Computed values

r²SCAN+SOC gives BaAgSF (space group P4/nmm) a carrier concentration n = p in the undoped material at 900 K of 8.3e+14 cm⁻³.
r²SCAN+SOC gives magnesium boron nitride (space group P6₃/mmc) a carrier concentration n = p in the undoped material at 900 K of 1.7e+15 cm⁻³.